Calculated properties

Within DFT-r2SCAN, K2Y(CO3)(PO4) (P21/m) is found to have an effective mass of electrons of 0.61 m0.
Al4CO4 (Cmc21) was studied in DFT-r2SCAN, where its mean Bader basin volume V_Bader of Al equals 4.0 Å3, its mean Bader basin volume V_Bader of C equals 26.4 Å3 and its mean Bader basin volume V_Bader of O equals 17.2 Å3.
Within r2SCAN+rVV10 shifted to the HSE06 gap, NaAgGeBr4 (Imma) is found to have a n_∞ of 2.11, a high-frequency relative permittivity of 4.45, an index of refraction at 589 nm of 2.22, a Δn(λ → ∞) of 0.045, a birefringence (λ = 589 nm) of 0.048 and an Abbe's number of 13.
Within DFT-r2SCAN, Ni6SiAs (P4/mmm) is found to have an absorption cross section per particle volume (C_abs/V) for a small sphere immersed in water, 400 to 700 nm of 17 μm²/μm³ and an absorption cross section per particle volume (C_abs/V) for a small sphere immersed in water, 700 to 1350 nm of 2.3 μm²/μm³.
MnGeF6 (Fm-3m) was studied in r2SCAN+U, where its rate of change of the band gap with pressure equals -41.7 meV/GPa, its theoretical band gap volume deformation potential equals 3.51 eV, its theoretical volume deformation potential of the minimum direct band gap equals 3.51 eV, its log-log slope of magnetic moment versus volume equals 0.03 and its bulk modulus equals 84.2 GPa.
Within r2SCAN+rVV10, RbBrCl3 (P1) is found to have an atomic volume of 31.3 A^3/atom.
Within DFT-r2SCAN, LiTlInF6 (P312) is found to have an effective mass of electrons of 1.90 m0.
Within r2SCAN+rVV10, Ca6Sb3O2 (I4/mmm) is found to have an energy width ΔE of the hyperbolic window of 0.00 eV and an absorptive part ε_2 of the interband dielectric function averaged from 800 to 2500 nm of 3.5.
Within DFT-r2SCAN, rhombohedral silver fulminate (AgCNO) is found to have a mean Bader basin volume V_Bader of Ag of 21.5 Å3, a mean Bader basin volume V_Bader of C of 12.4 Å3, a mean Bader basin volume V_Bader of O of 14.8 Å3 and a mean Bader basin volume V_Bader of N of 14.6 Å3.
Within DFT-r2SCAN, TaV4W5 (P4/mmm) is found to have a lightness in the CIE L*a*b* color space of 79, a CIELAB red-green coordinate a* of 1, a color parameter b* of 1 and a CIELAB chroma C* of 1.
Within DFT-r2SCAN, RbTl3F6 (P21/c) is found to have a Rb 4p electron count per atom (filled states) of 5.9, a rubidium 4p band centre (filled states only, valence band top at zero) of -8.13 eV, a Tl 6s electron count per atom (filled states) of 1.4, a thallium 6s band centre (filled states only, valence band top at zero) of -2.43 eV, a Tl 6p electron count per atom (filled states) of 0.5 and a thallium 6p band centre (filled states only, valence band top at zero) of -2.84 eV.
Within r2SCAN+rVV10, Hf2SbTe2 (P21/m) is found to have an atomic volume of 27.9 A^3/atom.
Within r2SCAN+rVV10, AgC2N3 (P3121) is found to have a shear modulus of 5.2 GPa, an E of 14.6 GPa, a Poisson's coefficient ν of 0.39, a ρ of 3.60 g cm⁻³, a bulk modulus of 21.1 GPa and an A_U of 5.1.
Within r2SCAN shifted to the HSE06 gap, BaBAsO5 (P3121) is found to have a n_∞ of 1.70, a high-frequency relative permittivity of 2.89, an index of refraction at 589 nm of 1.72, a Δn(λ → ∞) of 0.025, a birefringence (λ = 589 nm) of 0.026 and an Abbe's number of 63.
SrSiP2 (I-42d) was studied in r2SCAN shifted to the HSE06 gap, where its n_∞ equals 2.89, its high-frequency relative permittivity equals 8.37, its index of refraction at 589 nm equals 3.21, its Δn(λ → ∞) equals 0.248, its birefringence (λ = 589 nm) equals 0.292 and its threshold energy for direct absorption of 1 per micrometer equals 2.69 eV.
Within DFT-r2SCAN, La2Rh4GeSb3 (P-4m2) is found to have a Fermi-level DOS projected onto Sb 5p orbitals (per eV per Sb atom) of 0.32.
Within r2SCAN+rVV10 shifted to the HSE06 gap, C10H7ClN4O7 (P-1) is found to have a principal refractive index at 589 nm (axis inclined 44° to c) of 1.63, an index of refraction at 15° to the b-axis for a wavelength of 589 nm of 1.91 and a n (λ = 589 nm, E at 35° to a) of 2.04.
Dy2Te4O11 (C2/c) was studied in DFT-HSE06 (remark: 4f levels left out), where its theoretical band gap E_g equals 4.63 eV.
Within DFT-r2SCAN, CrFeCoSi (F-43m) is found to have a mean Bader basin volume V_Bader of Cr of 9.2 Å3, a mean Bader basin volume V_Bader of Fe of 11.3 Å3, a mean Bader basin volume V_Bader of Co of 11.0 Å3 and a mean Bader basin volume V_Bader of Si of 11.7 Å3.
Within DFT-r2SCAN, Sr7La (Fm-3m) is found to have an absorptive part of the interband relative permittivity at 0.5 eV of 42, an absorptive part of the interband relative permittivity at 0.75 eV of 30, an absorptive part of the interband relative permittivity at 1 eV of 24, an absorptive part of the interband relative permittivity at 1.25 eV of 19, an absorptive part of the interband relative permittivity at 1.5 eV of 13 and an absorptive part of the interband relative permittivity at 2 eV of 9.4.
CaIr2O6 (P-31m) was studied in r2SCAN shifted to the HSE06 gap, where its n_∞ equals 3.21, its high-frequency relative permittivity equals 10.3, its index of refraction at 589 nm equals 2.78, its Δn(λ → ∞) equals 1.583, its birefringence (λ = 589 nm) equals 1.293 and its threshold energy for direct absorption of 1 per micrometer equals 1.49 eV.
Within DFT-r2SCAN, TiPd6Cu (P4/mmm) is found to have a Fermi-level DOS projected onto Ti 3d orbitals (per eV per Ti atom) of 0.63, a Fermi-level DOS projected onto Pd 4d orbitals (per eV per Pd atom) of 0.73 and a Fermi-level DOS projected onto Cu 3d orbitals (per eV per Cu atom) of 0.27.
Within r2SCAN+SOC, Mg5ZnN4 (Pmmn) is found to have a magnitude of the valence-band spin splitting of 0.00 meV, a linear spin-splitting coefficient for holes of 0.00 eV Å, a conduction band spin-splitting energy of 0.00 meV and a conduction-band spin-splitting coefficient α of 0.00 eV Å.
Within r2SCAN+rVV10, BaSbSe3 (P21/c) is found to have a magnitude of C_Q(Sb) of 129 MHz and a highest Sb NQR frequency of 36.0 MHz.
Within DFT-r2SCAN, Na4(O2)F5 (C2/m) is found to have a mean Bader basin volume V_Bader of Na of 8.1 Å3, a mean Bader basin volume V_Bader of O of 10.7 Å3 and a mean Bader basin volume V_Bader of F of 16.2 Å3.
Within DFT-r2SCAN, Ca2Ag3Ge (Fmmm) is found to have an atomic volume of 22.9 A^3/atom.
Zr4SiN2 (Cmcm) was studied in DFT-r2SCAN, where its mean Bader basin volume V_Bader of Zr equals 14.4 Å3, its mean Bader basin volume V_Bader of Si equals 24.0 Å3 and its mean Bader basin volume V_Bader of N equals 12.9 Å3.
Within DFT-r2SCAN, Ti3CrPt12 (P4/mmm) (remark: metallic, and in good metals electrons carry most of the heat) is found to have a Pugh ratio (K/G) of 2.26, a longitudinal speed of sound of 4.75 km s⁻¹, a shear-wave speed c_s of 2.51 km s⁻¹, an average elastic wave velocity v_m of 2.80 km s⁻¹, a characteristic Debye temperature Θ of 338 K and a minimum lattice contribution to the thermal conductivity of 0.89 W/(m·K).
Within r2SCAN+U shifted to the HSE06 gap, MgMn2Ge4O12 (C2) is found to have a n(589 nm) nearly ⊥ ab of 1.79, a refractive index n_b at 589 nm of 1.93 and a n (λ = 589 nm, E at 6° to a) of 1.95.
K3InNp2O9 (P-3m1) was studied in r2SCAN shifted to the HSE06 gap, where its threshold energy for direct absorption of 1 per micrometer equals 3.86 eV, its theoretical energy difference ΔE (absorption onset minus band gap) equals 0.53 eV, its threshold energy for direct absorption of 10 per micrometer equals 4.13 eV, its direct optical absorption coefficient α at λ = 589 nm equals 0.00 per μm and its limiting efficiency of a 0.5-micrometre-thick solar cell based on the direct absorption spectrum equals 0.2 %.
Y3RuSi3 (C2/m) was studied in DFT-r2SCAN, where its V_zz at the Ru nucleus equals -3.90 ×10²¹ V/m², its η_Q(Ru) equals 0.90, its magnitude of C_Q(Ru) equals 43.3 MHz and its highest Ru NQR frequency equals 11.7 MHz.
Pd5InSe (P4/mmm) was studied in DFT-r2SCAN, where its shear modulus equals 40.9 GPa, its E equals 112 GPa, its Poisson's coefficient ν equals 0.37, its ρ equals 10.4 g cm⁻³, its bulk modulus equals 145 GPa and its A_U equals 0.54.